Calculated properties

HSE06-D3(BJ)//r²SCAN+rVV10 with a ωB97M-V cluster correction predicts that the etch step (*Si)2(*SiH)SiH + HCl(g) → (*Si)(*SiH)SiHCl + *SiH (HCl breaking the Si-Si back bond; biaxially strained by +2%) on (2×1)-reconstructed Si(100) surface with each dimer atom capped by a single H (1.23 nm² cell) (remark: r2SCAN+rVV10 missed its lab check on barriers) has a ΔE‡ relative to the adsorbed reactants of 1.41 eV, a transition-state energy relative to the separated reactants of 1.20 eV, a ΔE‡_rev of 1.60 eV and an overall energy barrier (largest rise from any state to a later one) of 1.41 eV.

optB88-vdW//r²SCAN+rVV10 gives the reaction MeSO3H → O3SMe* + H* (by O-H scission, opening one of the surface's Si-O bonds; MeSO3H = methanesulfonic acid) on amorphous SiO2 with 4.1 OH per nm² (1.45 nm² cell) (remark: r2SCAN+rVV10 missed its lab check on barriers; a lower path may exist; one patch of a glass that a learned potential made; the slab has a lower form) a transition-state energy relative to the adsorbed state of 1.31 eV and a transition-state energy relative to the separated reactants of -0.04 eV.